Simulation summary

With HSE06 on r²SCAN geometries, we obtain for a Ga atom (bonded to 4 O at 1.84 to 1.86 Å) in low-density amorphous structure of InGaZnO₄ at 5.53 grams per cubic centimetre (defect-free, melt-quenched sample 8) (remark: such values missed their lab check; a learned potential made the glass; the sign means little, as η is near 1) a quadrupole coupling C_Q of ⁷¹Ga of -7.2 MHz.